At the RPBE on rescaled r2SCAN geometries level, cleavage through a sheet of Ag on Cu sites in the (111) plane of Cu in Fm-3m (18.09 Ag per nm² or 1 per primitive cell of the plane, neutral cell, cut between atomic planes 2.06 Å apart) (remark: not checked against measurements) shows a change in the rigid work of separation per Ag atom (from the pure crystal's) of -0.30 eV, a peak traction (in rigid separation, estimated at r2SCAN's peak opening) of 11.2 GPa and a relative change in the peak traction (from the pure crystal's, estimated at r2SCAN's peak opening) of -35.1 %.